Computed values

With r2SCAN+rVV10, we obtain for a neutral S-on-W antisite in WMoS2Te2 (P-3m1) (48-atom cell, from the pure elements) an E_form of 5.79 eV.
With GGA-PBEsol, we obtain for a neutral Au-on-Ru antisite defect (Au_Ru) in Au2RuZr (P4/mmm) (32-atom supercell, elemental reference states) an E_form of 1.21 eV.
Calculations on a neutral missing Se atom (v_Se) (site 3 of 3) in cadmium selenide (CdSe) (R3m) (Cd-rich case, periodic cell with 42 atoms) with GGA-PBEsol yield an E_form of 1.71 eV.
With r²SCAN, we obtain for a neutral missing Sn atom (v_Sn) in HfPdRhSn (F-43m) (32-atom supercell, elemental reference states) an E_form of 2.03 eV.
Calculations on a neutral Pt-on-In antisite defect (Pt_In) in In2Pt9Zn (P4/mmm) (24-atom supercell, elemental reference states) with PET-OMAD-S (machine-learned potential) yield an E_form of 1.57 eV.
With PET-OMAD-S (machine-learned potential), we obtain for a neutral Au vacancy (site 2 of 3) in Ba3Au4 (R-3) (28-atom cell, Au-rich) an E_form of 0.54 eV.
Calculations on the neutral Sc self-interstitial (Sc_i) in AlIn2Sc5 (I4/mmm) (32-atom supercell, elemental reference states) with HSE06 (remark: doubtful: it includes the strain energy of another functional's geometry) yield an E_form of 1.88 eV.
With r²SCAN, we obtain for a neutral Pd interstitial in LaPdCd (P31m) (27-atom cell, from the pure elements) an E_form of 0.62 eV.
With r2SCAN+SOC, we obtain for a neutral missing W atom (v_W) (next to 3 Mo, 4 Ta and 7 W) in MoTa2W4 (R-3m) (28-atom supercell, elemental reference states) (remark: doubtful: it includes the strain energy of another functional's geometry) an E_form of 4.02 eV.
Calculations on a neutral Xe interstitial (Xe_i) in HfO5W (C2/m) (28-atom supercell, elemental reference states) with GGA-PBEsol yield an E_form of 2.94 eV.
With r2SCAN+SOC, we obtain for a neutral Ga-on-Zn antisite defect (Ga_Zn) (site 3 of 4) in Ga3Zn7 (P-1) (Zn-rich case, periodic cell with 30 atoms) (remark: doubtful: it includes the strain energy of another functional's geometry) an E_form of -0.03 eV.
Calculations on a neutral missing Zr atom (v_Zr) (16-fold site) in AsIrZr (Imm2) (24-atom supercell, elemental reference states) with vdW-DF-cx (remark: doubtful: it includes the strain energy of another functional's geometry) yield an E_form of 4.40 eV.
Calculations on a neutral missing Cs atom (v_Cs) in CsCuNa2O2 (I4/mmm) (30-atom supercell, elemental reference states) with r2SCAN+D4 yield an E_form of 1.50 eV.
Calculations on a neutral Sc-on-Ga antisite defect (Sc_Ga) (site 1 of 2) in Ga2In3N6Sc (P3m1) (36-atom supercell, elemental reference states) with r²SCAN yield an E_form of -2.88 eV.
Calculations on a neutral Sc-on-In antisite (4-fold site) in ScIn2S4 (Imma) (28-atom cell, from the pure elements) with rMS-RPBEl (remark: doubtful: it includes the strain energy of another functional's geometry) yield an E_form of -2.85 eV.
With GGA-PBEsol, we obtain for a neutral Sn-on-Sb antisite defect (Sn_Sb) in Au5Sb2Sn2 (C2/m) (27-atom supercell, elemental reference states) an E_form of -0.38 eV.
Calculations on a neutral Mo-on-Te antisite defect (Mo_Te) (site 1 of 2) in Mo3S6Te2Zr (P3m1) (36-atom supercell, elemental reference states) with HSE06 (remark: doubtful: it includes the strain energy of another functional's geometry) yield an E_form of 4.12 eV.
With r²SCAN, we obtain for a neutral missing P atom (v_P) (site 3 of 3) in AlAs3In5P3 (P1) (24-atom supercell, elemental reference states) an E_form of 3.04 eV.
With r2SCAN+SOC, we obtain for a neutral missing Sn atom (v_Sn) (site 1 of 4) in Si3Sn2 (Cm) (Si-rich case, periodic cell with 30 atoms) (remark: doubtful: it includes the strain energy of another functional's geometry) an E_form of 1.52 eV.
Calculations on a neutral missing Sc atom (v_Sc) (site 1 of 2) in GeSc2Se4 (R3m) (28-atom supercell, elemental reference states) with r2SCAN+D3(BJ)-ATM (remark: doubtful: it includes the strain energy of another functional's geometry) yield an E_form of 6.16 eV.
Calculations on a neutral O vacancy in Ba2YAuO6 (Fm-3m) (40-atom cell, from the pure elements) with HSE06 (remark: doubtful: it includes the strain energy of another functional's geometry) yield an E_form of 1.23 eV.
Calculations on a neutral missing Al atom (v_Al) (next to 6 Al and 8 Ru) in Al6Cu2IrRu3 (P4/mmm) (48-atom supercell, elemental reference states) with SG4 (remark: doubtful: it includes the strain energy of another functional's geometry) yield an E_form of 4.86 eV.
Calculations on a neutral O vacancy (2-fold site) in Ba3MnGe2O8 (P-3m1) (28-atom cell, from the pure elements) with HSE06 (remark: doubtful: it includes the strain energy of another functional's geometry) yield an E_form of 3.63 eV.
Calculations on a neutral Se vacancy (site 5 of 6) in TaMo3Se6Te2 (P1) (24-atom cell, from the pure elements) with LDA (remark: doubtful: it includes the strain energy of another functional's geometry) yield an E_form of 3.19 eV.